Simulation summary

compound, symmetry, theory, calculated part of the gap that surface states fill [eV], calculated reach of filled surface states into the gap [eV], calculated reach of empty surface states into the gap [eV]
AgBe₂AlTe₄, "I-4, tetragonal", a search for surface states (r2SCAN+rVV10), 0.41, 0.00, 0.41